DFT results

Within GGA-PBEsol, ordered Cd<sub>0.2</sub>Hg<sub>0.2</sub>Zn<sub>0.6</sub>Se (space group Imm2, #44) (remark: without LO-TO splitting) is found to have a highest zone-center phonon frequency of 225 cm⁻¹.
Ag<sub>2</sub>CsI<sub>3</sub> (space group Immm, #71) was studied in DFT-LDA (remark: without LO-TO splitting), where its highest zone-center phonon frequency equals 139 cm⁻¹.
Within MACE-MPA-0 (machine-learned potential), Ag<sub>2</sub>GeCdCl<sub>6</sub> (space group R3, #146) (remark: without LO-TO splitting) is found to have a highest zone-center phonon frequency of 244 cm⁻¹.
Within EAM (force field), Mo<sub>3</sub>WTa (space group I4mm, #107) (remark: without LO-TO splitting) is found to have a highest zone-center phonon frequency of 220 cm⁻¹.
Within optB88-vdW, NbTiSe<sub>4</sub> (space group P2/m, #10) (+2% (001) biaxial strain) (remark: without LO-TO splitting) is found to have a highest zone-center phonon frequency of 284 cm⁻¹.
Al<sub>3</sub>NiRu<sub>2</sub> (space group P4/mmm, #123) was studied in r2SCAN meta-GGA (remark: without LO-TO splitting), where its highest zone-center phonon frequency equals 366 cm⁻¹.
Within GGA-PBEsol, CrCoF<sub>6</sub> (space group R-3, #148) (fixed CoWF<sub>6</sub> cell) (remark: without LO-TO splitting) is found to have a highest zone-center phonon frequency of 506 cm⁻¹.
CsVS2 (space group C2/c) was studied in SevenNet-l3i5 (machine-learned potential) (remark: without LO-TO splitting), where its highest zone-center phonon frequency equals 453 cm⁻¹.
Within r2SCAN meta-GGA, Ca2V2O7 (space group P-1) (+1% biaxial strain in the (001) plane) (remark: without LO-TO splitting) is found to have a highest zone-center phonon frequency of 938 cm⁻¹.
Within r2SCAN meta-GGA, PdRuTi<sub>4</sub> (space group P4/mmm, #123) (-3% equibiaxial strain in (001), other strain components zero) (remark: without LO-TO splitting) is found to have a highest zone-center phonon frequency of 352 cm⁻¹.
Ag<sub>2</sub>GeTe<sub>2</sub>S (space group Cmc2<sub>1</sub>, #36) (at 3 GPa) was studied in GAM (remark: without LO-TO splitting), where its highest zone-center phonon frequency equals 316 cm⁻¹.
Within GGA-PBEsol, Zr3TiO8 (space group P-43m) (-1.6% biaxial strain in the (001) plane) (remark: without LO-TO splitting) is found to have a highest zone-center phonon frequency of 739 cm⁻¹.